{"formula": "a single Mo adatom at an A step (with a square microfacet) of Ir(111)", "xc": "r2SCAN+rVV10", "first-neighbor distance to Ir at the foot of the step [Å]": 2.46, "Bader charge at the foot of the step [e]": 0.97, "absolute value of the Hirshfeld magnetic moment at the step's foot [μB]": 0.00}
{"formula": "w-aluminum nitride", "case": "point defect Tiᵢ", "xc": "hybrid DFT (HSE06)", "remark": "a lower state may be missing; less sure for a partly filled d or f shell; the host's gap may be too narrow; this method missed its lab check", "transition level ε(4+/3+) measured from the VBM [eV]": 0.78, "transition level ε(4+/3+) measured down from the CBM [eV]": 4.82, "transition level ε(3+/2+) measured from the VBM [eV]": 2.23, "transition level ε(3+/2+) measured down from the CBM [eV]": 3.37, "transition level ε(2+/1+) measured from the VBM [eV]": 3.71, "transition level ε(2+/1+) measured down from the CBM [eV]": 1.89}
{"formula": "gaseous AlH3(AsH3)⁻", "case": "doublet, in loosely held pieces, anion of: (arsine)trihydridoaluminium", "xc": "ωB97X-D3(BJ)", "minimum Al-H distance [Å]": 1.631, "aluminum–arsenic distance [Å]": 3.668}
{"formula": "clean InAs(110) surface", "case": "reaction Ga (adatom) + In (top layer) → Ga (top layer) + In (adatom) (an adatom's exchange into the top layer), in-plane supercell area 1.57 nm²", "xc": "transition-state theory on HSE06-D3(BJ)//r2SCAN+rVV10", "remark": "not checked against measurements", "log10 of the rate constant in s⁻¹ at 400 °C": 5.1, "log10 of the rate constant in s⁻¹ at 550 °C": 6.4, "log10 of the rate constant in s⁻¹ at 700 °C": 7.3}
{"formula": "monoclinic hafnium oxide", "case": "point defect Bᵢ, spin state with total moment 1 μB for defect charge -2 and 0 μB for defect charge -3, metastable form of the defect at charge -3", "xc": "HISS", "remark": "one charge is never the lowest (negative U); such values missed their lab check", "vertical electron photoionization energy of the defect in charge state -3 [eV]": 2.13}
{"formula": "near-interface Si dangling bond with two O and one Si back-bonds at SiO₂ on Si(110)", "case": "1.4 Å into the amorphous SiO2 from interface 1, total charge 0, reaction: Si-H + H′2 → Si-H′ + HH′", "xc": "r2SCAN + harmonic transition-state theory", "remark": "one path at one site in one model; only H's modes are counted; no tunnelling; the same calculation in HSE06 missed its lab check", "k_H/k_D for the forward reaction at 125 °C": 2.4, "k_H/k_D for the forward reaction at 400 °C": 2.2, "reverse H/D kinetic isotope effect at 125 °C": 1.9, "reverse H/D kinetic isotope effect at 400 °C": 2.0}
{"formula": "Si(100)-(2×1), with one H on each dimer atom", "case": "tricarbonyl(2,3-dimethylbutadiene)ruthenium adsorbed, 1.18 nm² cell", "xc": "ωB97M-V//r2SCAN+rVV10", "remark": "not checked against measurements", "molecular E_ads, negative for exothermic adsorption [eV]": -0.68}
{"formula": "As-site-doped GaAs (F-43m) with 3.4×10²⁰ Si atoms per cm³ (1.56% of that sublattice)", "case": "periodic dopants in charge state q = 0, undoped lattice parameters from r2SCAN, w/o SOC", "xc": "DFT (r2SCAN)", "remark": "the same calculation in HSE06 missed its lab check", "calculated band-gap change ΔE_g for jellium hole doping of the pure host to the same carrier concentration [eV]": 0.003, "optical gap widening in a charged cell of the undoped host with as many holes and a uniform negative background [eV]": 0.287, "optical effective mass of the undoped host with the same number of holes in a jellium background [m0]": 0.397, "unscreened plasma frequency ħω_p (undoped host, same hole density, compensating jellium) [eV]": 1.09}
{"formula": "silver grain-boundary diffusion along the CSL Σ5 (310)[001] symmetric tilt boundary in face-centred cubic copper", "xc": "DFT (r2SCAN)", "remark": "this method missed its lab check", "E_m of the substitutional Ag–Cu vacancy pair along [001] [eV]": 1.16, "E_m of the substitutional Ag–Cu vacancy pair along [13̄0] [eV]": 1.27}
{"formula": "SiH₂SiH₂ on the Mo/Si-terminated (110) surface of tetragonal MoSi₂", "xc": "r2SCAN+rVV10//rev-vdW-DF2", "remark": "the same calculation in rev-vdW-DF2 missed its lab check", "formation energy with SiH₄(g) and H₂(g) as reference states [eV]": -1.93}
{"formula": "amorphous indium gallium zinc oxide with an atomic ratio of In:Ga:Zn = 4:1:1", "case": "Zn atom (bonded to 4 O; to 5 O without the defect; 2.38 Å from the defect) at interstitial H (charge -1; as a hydroxyl; nearest metals In at 2.3 Å, Zn at 2.4 Å, In at 2.6 Å, In at 2.7 Å and In at 3.4 Å)", "xc": "LAK on r2SCAN geometries", "remark": "such values missed their lab check; a learned potential made the glass; it may ionize in a larger cell; metals trap two of the electrons, and in HSE06 such forms are almost never as stable as charge +1; includes a lasting rearrangement of the glass", "⁶⁷Zn quadrupole coupling C_Q (eQV_zz/h) [MHz]": 29.7}
{"formula": "gaseous trimethoxyphosphine (P(OMe)3)", "case": "O atom (bonded to C and P; one of 3 alike), free gas-phase molecule", "xc": "r2SCAN+rVV10", "r(O-C) [Å]": 1.43, "r(O-P) [Å]": 1.63}
{"formula": "(0001) surface of ruthenium with every fcc hollow occupied by one hydrogen atom", "case": "Br atom (bonded to 3 Ru of the surface) of adsorbed atomic Br, at a coverage of 0.99/nm²", "xc": "r2SCAN+rVV10", "remark": "a bond of the surface opens", "interatomic distance of the Br-Ru bond (adsorbate to substrate) [Å]": 2.62, "height along the surface normal, measured from the adsorbate-free slab's topmost heavy atom [Å]": 2.1}
{"formula": "S dopant at the coincident-lattice interphase boundary between Ir(111) and body-centred cubic Ta(110)", "case": "one solute per 0.77 nm² of interface, lattice-matched at 6:5 surface cells with a 19.5° twist, mismatch strain of 0.8% and -1.3% taken up by Ta", "xc": "DFT (r2SCAN)", "remark": "not checked against measurements; an idealized interface, with no sites tried inside the Ta; the conductor would break within itself first", "solute free-surface segregation energy, Ir fracture surface vs bulk Ir substitutional site (negative if favourable) [eV]": -5.02}
{"formula": "4H-silicon carbide", "case": "point defect Pt_Si, site 2b, first coordination shell 4 × C, average site–C distance 1.89 Å", "xc": "DFT (r2SCAN)", "Bader charge on Pt for defect charge state q = +2 [e]": 0.49, "Bader charge on Pt for defect charge state q = +1 [e]": 0.41, "Bader charge on Pt for defect charge state q = 0 [e]": 0.32, "Bader charge on Pt for defect charge state q = -1 [e]": 0.21, "Bader charge on Pt for defect charge state q = -2 [e]": 0.08}
{"formula": "Ga-Zn-O in the amorphous phase (Ga:Zn at. ratio 1:2)", "case": "H atom (neighbours Ga at 1.55 Å (which has 3 O); nearest O at 2.65 and 2.82 Å) at an O vacancy holding one H (charge 0; as H on metal; the missing O was bonded to 3 Ga; nearest metals Ga at 1.7 Å, Ga at 1.9 Å, Ga at 2.1 Å, Zn at 2.6 Å and Zn at 3.4 Å)", "xc": "HSE06 on r2SCAN geometries", "remark": "not checked against measurements; a learned potential made the glass; it may ionize in a larger cell; this form is never the stable one in HSE06", "¹H Fermi contact hyperfine coupling [MHz]": 49.6, "smallest-magnitude principal value of the ¹H hyperfine tensor [MHz]": 46.2, "principal hyperfine parameter A_ii of ¹H (second largest in magnitude) [MHz]": 47.4, "¹H A-tensor principal value (largest by absolute value) [MHz]": 55.2}